Simulation summary

Task: estimate the optB88-vdW//r2SCAN+rVV10 result for an inhibitor layer of diethyl sulfide (bound by Et2S → Et2S*) on a-HfO2 with a surface OH coverage of 6.7 per nm² (A = 1.19 nm² per cell) (remark: r2SCAN+rVV10 missed its lab check on layers' densities and losses; one patch of a glass that a learned potential made; this layer may not form).
Answer: full-layer coverage, until sites run out or further molecules gain over 0.5 eV less than the first 2.5 molecules per nm²

Q: What does r2SCAN meta-GGA give for an O atom (bonded to 1 In, 1 Ga and 2 Zn; 3.26 Å from the defect) at interstitial H (charge -1; as H on metal; nearest metals Zn at 1.5 Å, In at 2.0 Å, In at 3.3 Å, Zn at 3.6 Å and In at 3.7 Å) in a-InGaZnO (In:Ga:Zn = 1:1:2) (remark: such values missed their lab check; a learned potential made the glass; usually not the lowest form at this charge; includes a lasting rearrangement of the glass)?
A: The C_Q(¹⁷O) is 2.39 MHz and the EFG asymmetry parameter η is 0.65.

Q: What does PBEsol on r2SCAN+rVV10 geometries give for a shorted capacitor of polar (Pca21) Hf0.5Zr0.5O2 (001) between W(110) electrodes (8 cation planes thick, ordered alloy, at -2% biaxial strain, bcc W strained to fit the film, abrupt single-domain model, polarization counted from cubic fluorite) (remark: the same calculation in r2SCAN+rVV10 missed its lab check; includes any change in the interface's bonding)?
A: The switching-induced shift of the electron injection barrier (P away from minus toward the electrode) is -0.20 eV.

Q: What does ωB97M-V/SMD//B3LYP-D4 give for the Si-O bond-breaking step in the wet etch of Si(OH)3-OSn(OH)3 (cluster model of Sn silicate) by aqueous F⁻ (1 M etchant, 3 more waters treated explicitly, associative channel) (remark: this method missed its lab check; includes the metal's uptake of water; the metal may hold too few waters; forms with a further bridge, which can be much lower, were left out)?
A: The G(product complex) − G(separated reactants) at 25 °C is -42.0 kJ/mol.

Task: estimate the HSE06 hybrid DFT result for an O vacancy near the interface of amorphous HfO2 on amorphous In3GaZn2O8 (5.1 Å into the amorphous HfO2 from interface 1, total charge +1, reaction: H in the O vacancy → the vacancy + H on a nearby anion) (remark: one path at one site in one model; may include a change elsewhere in the stack; not checked against measurements).
Answer: forward activation energy 2.64 eV

Task: estimate the r2SCAN+rVV10 result for the reaction SiH3Cl(g) → SiH2Cl* + H* (dissociative adsorption) at the two atoms of one dimer (bare Ge and bare Ge) on 2×1-reconstructed Si(001), otherwise H-terminated (A = 2.36 nm² per surface cell).
Answer: Si-Ge internuclear distance across the new bond in the optimized product structure 2.37 Å and H-Ge internuclear distance across the new bond in the optimized product structure 1.54 Å

Task: estimate the LAK on r2SCAN geometries result for an O atom (neighbours Zn at 1.94 Å (which has 4 O), Zn at 2.00 Å (4 O), In at 2.11 Å (4 O); 3.22 Å from the defect) at an O vacancy (charge +1; the missing O was bonded to 2 In and 2 Zn; nearest metals Zn at 1.7 Å, In at 2.1 Å, Zn at 2.3 Å, In at 2.4 Å and In at 3.8 Å) in amorphous In-Ga-Zn oxide (In:Ga:Zn = 3:1:1) (remark: a learned potential made the glass; it may ionize in a larger cell; this form is never the stable one in HSE06).
Answer: Ns↑ − Ns↓ in the atom's PAW sphere 0.008 electrons and p component of the local spin magnetization in the PAW sphere 0.085 electrons

Task: estimate the RPBE-D3//r2SCAN+rVV10 result for SiH3Cl adsorbed on amorphous Al2O3 with 7.2 OH per nm² (coverage 0.90 per nm², intact) (remark: not checked against measurements; one small patch, and a learned potential made the glass; the surface is metastable, as it has a lower form; a bond of the surface opens).
Answer: adsorption energy, defined as E(adsorbate/surface) − E(surface) − E(free adsorbate) -0.90 eV

Q: What does HSE06 on r2SCAN geometries give for a Ga atom (bonded to 4 O; 3.54 Å from the defect) at an O vacancy (charge 0; the missing O was bonded to 1 In, 1 Ga and 1 Zn; nearest metals Ga at 1.7 Å, In at 1.8 Å, Zn at 2.5 Å, Zn at 3.3 Å and Zn at 3.5 Å) in amorphous In-Ga-Zn oxide (In:Ga:Zn = 1:3:6) (remark: such values missed their lab check; a learned potential made the glass)?
A: The ⁷¹Ga C_Q is 15.5 MHz.

Q: What does r2SCAN on HSE06 geometries give for interstitial Ir in alpha-quartz SiO2 (P3221) (charge +1, spin 1, about C2 symmetry, nucleus: O with 2 Si at 1.61 to 1.62 Å, 3.59 Å from the atom with the most spin, mean of 2 alike)?
A: The ¹⁷O quadrupole coupling constant is -5.10 MHz and the net unpaired spin inside the atomic Voronoi polyhedron is 0.003 electrons.

Q: What does r2SCAN+rVV10 give for tetragonal (P42/nmc) ZrO2 with Sn on 6.25% of the cation sites and uncompensated vacancies on 1.56% of the O sites (stress-free, one quasi-random Zr30Sn2O63 cell)?
A: The density is 6.126 g/cm³ and the effective frequency of the polar lattice vibrations is 209 cm⁻¹.

Q: What does CCSD(T)//ωB97X-D3(BJ) give for the gas-phase ion-pair formation e⁻ + NEt → C2H5⁻ + N⁺ + e⁻ (parent molecule: ethylnitrene) (remark: not checked against measurements)?
A: The Eth (thermochemical, 0 K) is 17.72 eV.

Task: estimate the LAK on r2SCAN geometries result for an O atom (bonded to 1 Ga and 2 Zn; 3.15 Å from the defect) at interstitial H (charge -1; as a hydroxyl; nearest metals Zn at 2.4 Å, Zn at 2.5 Å, Zn at 2.6 Å, In at 3.1 Å and Ga at 3.3 Å) in amorphous InGaZnO4 of low density (5.24 g/cm³) (remark: such values missed their lab check; a learned potential made the glass; metals trap two of the electrons, and in HSE06 such forms are almost never as stable as charge +1; includes a lasting rearrangement of the glass; the sign means little, as η is near 1).
Answer: C_Q(¹⁷O) 3.83 MHz

Task: estimate the LC-ωPBE-D3(BJ)/SMD//B3LYP-D4 result for the solution-phase reaction HF + GeF(OH)2(OSiH3) → SiH3(OH) + GeF2(OH)2 (solvent: water) (undissociated species, c = 1 mol/L, pure H2O as implicit solvent only) (remark: checked against only a few measurements; the continuum hydrates HF too weakly).
Answer: ΔrG(25 °C) -15.0 kJ/mol

Task: estimate the r2SCAN ΔSCF on r2SCAN+rVV10 geometries result for an Al atom (bonded to 3 C, and to N of the surface) of intact adsorbed AlEt3 on clean TiN(100) slab (at a coverage of 0.86/nm²) (remark: not checked against measurements; the hole is probably overscreened in this small cell).
Answer: core-level Al 2p3/2 binding-energy shift (relative to Al bonded to 3 C in gaseous AlEt3, after adding the adsorbate-free surface's work function) -2.77 eV and final-state (screening) part of the Al 2p3/2 shift (relative to Al bonded to 3 C in gaseous AlEt3, after adding the adsorbate-free surface's work function) -2.25 eV

Q: What does HSE06 hybrid DFT give for O_i point defect near the interface of a-Al2O3 on a-InGa3Zn2O8 (0.9 Å into the amorphous InGa3Zn2O8 from interface 2, bonded to 1 Al + 1 In + 1 O at charge +2, bonded to 1 Ga + 1 In + 1 Zn at charge -2) (remark: one site in one model; includes a wider rearrangement of the stack; the defect moves or rebonds away from this site; not converged with the cell's size; its depth differs with its charge; this method missed its lab check)?
A: The U_eff (q = 0) is 1.42 eV and the U_eff (q = -1) is -0.92 eV.

Task: estimate the r2SCAN ΔSCF on r2SCAN+rVV10 geometries result for a surface O atom (bonded to H and Si, and to Hf of the adsorbate; donating an H bond to O; level with the adsorbate-free surface's top heavy atom) beside intact adsorbed HfI4 on Si(100)-(2×1) with every dimer capped by one OH and one H, the OH groups aligned on one side of the row (at a coverage of 0.85/nm²) (remark: its lab check passed, but had no case like this).
Answer: O 1s core-electron binding energy (CEBE) from the adsorbate-free substrate's vacuum level on a scale anchored to one measured line 537.41 eV

Q: What does r2SCAN meta-GGA give for C on N's site next to C on Si's site in beta-Si3N4 (P63/m) (charge 0, Cs symmetry, atom: the defect's C nearest to N, with 3 N and 1 C as neighbours)?
A: The Einstein frequency along the stiffest axis (all other atoms fixed) is 846 cm⁻¹, the ν̃_E (intermediate-stiffness axis, all other atoms fixed) is 743 cm⁻¹ and the Einstein-oscillator wavenumber ν̃_E for one atom vibrating along its axis of smallest force constant in an otherwise rigid lattice is 726 cm⁻¹.

Q: What does r2SCAN+rVV10 give for Si substituting for Ni at the coincidence interface of Pnma NiSi(010) with two sheets of graphene (substituting on the most compressed Ni site, one antisite atom per 1.13 nm², matched at 4:21 surface cells, rotated by 12.6°, graphene strained by 2.4% and 1%) (remark: not checked against measurements; an idealized interface, with no sites tried inside the graphene)?
A: The bulk-to-segregation-site energy difference for the solute, substitutional in bulk NiSi as reference (negative = exothermic segregation) is -1.01 eV.

Q: What does binary-encounter-Bethe (BEB) theory on Hartree-Fock orbitals with an ωB97M-V threshold give for gaseous InH2(NMe2) (name: (dimethylamido)dihydridoindium) (remark: not checked against measurements)?
A: The σ_max (total electron-impact ionization) is 12.9 Å² and the incident electron energy at maximum ionization cross section is 74 eV.

Task: estimate the harmonic transition-state theory on r2SCAN+rVV10//rev-vdW-DF2 result for the CHNH2* → CNH2* + H* step on ruthenium/silicon-terminated CsCl-type RuSi(110) (remark: the same calculation in rev-vdW-DF2 missed its lab check on barriers).
Answer: 200 °C forward rate constant, log10(k/s⁻¹) 9.0, 300 °C forward rate constant, log10(k/s⁻¹) 9.5, 400 °C forward rate constant, log10(k/s⁻¹) 9.8 and log10 of the reverse rate constant in s⁻¹ at 300 °C, per site at unit coverages 9.2

Q: What does HSE06 hybrid DFT give for the tetragonal polymorph of ZrO2 (P42/nmc) with 3.12% of its cation sites taken by Sr and 3.12% by Mo (0 GPa, Zr30SrMoO64 quasirandom supercell, single configuration) (remark: the same calculation in r2SCAN+rVV10 missed its lab check)?
A: The mean strain-clamped static permittivity, electronic plus ionic is 43.5, the lowest principal low-frequency permittivity at constant strain, electronic plus ionic is 20.7, the middle eigenvalue of the static dielectric tensor at fixed strain is 50.9 and the highest principal static k value at fixed strain is 58.8.

Task: estimate the r2SCAN+rVV10 result for P42/nmc-phase HfO2 with 12.5% Al and 6.25% Ti cation substitution, compensated by vacancies on 3.12% of the O sites (0 GPa, Hf26Al4Ti2O62 quasirandom supercell, single configuration) (remark: not checked against measurements; the tetragonal cell is distorted, and is tetragonal only on average).
Answer: pseudocubic short-axis length 5.014 Å, intermediate pseudocubic lattice parameter 5.020 Å and longest pseudocubic lattice parameter 5.154 Å

Q: What does r2SCAN+rVV10 give for wurtzite ZnO with Sn on 4.17% of the cation sites and compensating vacancies on 4.17% of the cation sites (stress-free, one quasi-random Zn44Sn2O48 cell)?
A: The average Bader charge per Zn atom is 1.29 e, the average Bader charge per Sn atom is 2.43 e and the average Bader charge per O atom is -1.29 e.